Computed values

PBEsol gives Fe2CoPd (space group Pmmm) a net moment of 1.84 μB per atom. SevenNet-l3i5 (machine-learned potential) predicts that GaAl2 (space group P-3m1) (remark: doubtful: it relaxed to a cell whose proportions differ from the given one's by over 8%) has an energy of formation of 0.02 eV per atom. MACE-MPA-0 (machine-learned potential) predicts that Sc2In3Ga3O12 (space group R3) has a shear modulus (Hill average) of 66.55 GPa, a Young's modulus (Hill average) of 175.4 GPa, an elastic constant C11 of 278.6 GPa, an elastic constant C12 of 141.4 GPa, an elastic constant C13 of 98.13 GPa and an elastic constant C33 of 227.4 GPa. MACE-MPA-0 (machine-learned potential) gives La2ScAlO6 (space group P4/mmm) an energy of formation of -3.46 eV per atom.